DFT results

We ran r2SCAN+rVV10 on Hg2Mo3Te3 (space group P-6m2) and found that its E_form is -0.11 eV/atom.